First-principles data

1. amorphous InGaZnO4 of low density (5.24 g/cm³), In atom (neighbours O at 2.16, 2.21, 2.30, 2.30 and 2.46 Å; nearest metal Zn at 3.11 Å; 2.21 Å from the defect) with the most spin in its sphere at an O vacancy (charge +1; the missing O was bonded to 1 In and 2 Zn; nearest metals Zn at 2.1 Å, Zn at 2.2 Å, In at 2.2 Å, Zn at 3.5 Å and In at 5.0 Å): LAK on r²SCAN geometries (remark: a learned potential made the glass; this form is never the stable one in HSE06) spin-up minus spin-down s-electron count in the atomic PAW sphere 0.131 electrons, p component of the local spin magnetization in the PAW sphere 0.059 electrons, d-projected spin population within the atomic PAW sphere 0.001 electrons